compound, case, theory, result
second transition state in the aqueous oxidation of the In-P bond of In(OH)2(H2O)-PH2 (a cluster model of InP) by Cl2, "3 further explicit waters, etchant at 1 mol/L, multistep oxidation; at this point: In-P breaks", B3LYP-D4/C-PCM, In-P bond distance (bond to the leaving group) 3.377 angstrom; modulus of the imaginary frequency ω_i 36 cm^-1
"intermediate 2 of the aqueous InCl2(H2O)-PH2 + HCl reaction (In-P bond breaking, cluster model of InP)", "3 further explicit waters, etchant at 1 mol/L, its parts already together, a path on which the metal first binds the new group; at this point: with the bond whole and a new group other than water on the metal", B3LYP-D4/C-PCM, In-P bond distance (bond to the leaving group) 2.730 angstrom
TS2 for In–P bond cleavage in In(OH)2(H2O)-PH2 (InP cluster model) by aqueous OH⁻, "3 further explicit waters, etchant at 1 mol/L, hydrolysis; at this point: H transfer", B3LYP-D4/C-PCM, In-P bond distance (bond to the leaving group) 4.114 angstrom; modulus of the imaginary frequency ω_i 1148 cm^-1
gaseous In(PH3), name: (phosphine)indium, ωB97X-D3(BJ), In–P interatomic distance 2.843 angstrom